Simulation summary

According to PBE0-D3(BJ)//ωB97X-D3(BJ), the gas-phase dissociation HfMe4 → HfMe3 + CH3 (remark: not checked against measurements) has a bond dissociation energy at 0 K of 3.43 eV.

According to PBE0-D3(BJ)//ωB97X-D3(BJ), the gas-phase dissociation SiMe2(OiPr) → SiMe2 + OiPr (remark: not checked against measurements) has a bond dissociation energy at 0 K of 3.83 eV.

According to CCSD(T)//ωB97X-D3(BJ), the vapor-phase elimination of atomic Cl from IrF₂Cl₂ to give IrF₂Cl (remark: not checked against measurements) has a bond dissociation energy at 0 K of 2.46 eV.

At the PBE0-D3(BJ)//ωB97X-D3(BJ) level, the gas-phase dissociation ZnMe(SMe) → Zn(SMe) + CH3 (remark: not checked against measurements) shows a bond dissociation energy at 0 K of 2.99 eV.

At the ωB97M-V//ωB97X-D3(BJ) level, the gas-phase dissociation ZrCl3(StBu) → ZrCl2(StBu) + Cl (remark: not checked against measurements) shows a bond dissociation energy at 0 K of 4.96 eV.

According to B2GP-PLYP-D3(BJ)//ωB97X-D3(BJ), the gas-phase dissociation TaCl4(OSiMe3) → TaCl4 + OSiMe3 (remark: not checked against measurements) has a bond dissociation energy at 0 K of 5.18 eV.

At the ωB97M-V//ωB97X-D3(BJ) level, the gas-phase dissociation TiCl4(CO) → TiCl3(CO) + Cl (remark: not checked against measurements) shows a bond dissociation energy at 0 K of 3.13 eV.

According to PBE0-D3(BJ)//ωB97X-D3(BJ), the gas-phase dissociation CH3CF2 → CH2=CF2 + H (parent molecule: 1,1-difluoroethyl radical) (remark: not checked against measurements) has a bond dissociation energy at 0 K of 1.77 eV.

According to B2GP-PLYP-D3(BJ)//ωB97X-D3(BJ), the vapor-phase elimination of atomic H from SnH₂Br₂ to give SnHBr₂ (remark: not checked against measurements) has a bond dissociation energy at 0 K of 2.88 eV.

At the ωB97M-V//ωB97X-D3(BJ) level, the gas-phase dissociation SeH(iPr) → Se(iPr) + H (remark: not checked against measurements) shows a bond dissociation energy at 0 K of 3.18 eV.

According to ωB97M-V//ωB97X-D3(BJ), the gas-phase dissociation InMe(OEt) → InMe + OEt (remark: not checked against measurements; a structure keeps a stray imaginary mode) has a bond dissociation energy at 0 K of 1.77 eV.

At the r2SCAN-D4//ωB97X-D3(BJ) level, the vapor-phase elimination of atomic H from HfH₃Cl to give HfH₂Cl (remark: not checked against measurements) shows a bond dissociation energy at 0 K of 3.25 eV.